- amorphous 2:2:1 indium-gallium-zinc oxide, hydroxyl's O at interstitial H (charge +1): r2SCAN with half a core hole (remark: such values missed their lab check; a learned potential made the glass; some sites include a lasting rearrangement of the glass) O K-edge XAS onset shift vs. the same atom without the defect (mean of 16 sites) 1.99 eV, shift of the O K-edge absorption threshold with respect to the same atom in the absence of the defect, minimum across 16 sites 1.13 eV, chemical shift of the O K absorption edge onset relative to the same atom with no defect (top of the range over 16 sites) 2.91 eV, variability (1 SD) of the O K-edge absorption threshold shift across 16 sites 0.48 eV, mean change in the oxygen K-edge X-ray absorption onset energy of the same atom on introducing the defect (3 sites coordinated to 1 Ga and 1 Zn) 2.11 eV, mean change in the oxygen K-edge X-ray absorption onset energy of the same atom on introducing the defect (3 sites coordinated to 1 In and 1 Ga) 1.30 eV
- Mo on W's site in amorphous W4N, mean over sites: r2SCAN (remark: not checked against measurements; a learned potential made the glass; some hops differ from the host atom's; sites were chosen for an easy hop of the host's atom) attractive interaction energy with a neighbouring W vacancy (negative if repulsive) 0.01 eV, E_a(vacancy hop) − E_a(W self-hop), from barrier difference minus vacancy binding -0.17 eV